Simulation summary

With rev-vdW-DF2, we obtain for the band of the bend of OH bonded to Si (mixed with the Si-O stretch of OH bonded to Si; motion of the slab's own bonds; 3 modes per cell) at the reacting site before the step O-H* + Si(nPr)(OMe)3 → O-Si(OMe)3* + C3H8 on hydroxylated α-cristobalite SiO2(101) (single silanols, 4.9 OH/nm²) (slab model with a cell area of 1.6 nm²) (remark: such values missed their lab check in r2SCAN+rVV10) an intensity-weighted centroid of the harmonic frequencies of 976 cm⁻¹.
Calculations on the band of the Si-H stretch of SiH bonded to Ge and two Si (one mode per cell) beside the reacting site before the step SiH2Cl2(g) → SiH2Cl* + Cl* (at two bonded surface atoms (bare Si and bare Ge)) on otherwise H-terminated Si(110) (slab model with a cell area of 1.3 nm²) with rev-vdW-DF2 yield a harmonic frequency of 2049 cm⁻¹.